Computed values

Task: estimate the DFT (r2SCAN) result for a complex of a P vacancy defect and a Mg atom occupying an In lattice site in indium monophosphide (charge 0, atom: P with 1 Mg at 2.45 Å and 3 In at 2.54 to 2.55 Å, 2.5 Å from the defect) (remark: the vacancy's electrons may be shared out unevenly).
Answer: QTAIM atomic charge of P in the ground state -1.11 e and P Bader charge variation ΔQ with respect to the perfect lattice -0.29 e

Task: estimate the DFT (r2SCAN) result for gallium monophosphide [F-43m, #216].
Answer: Bader charge of P on the site beside 4 Ga -0.91 e and Bader charge of Ga on the site beside 4 P 0.91 e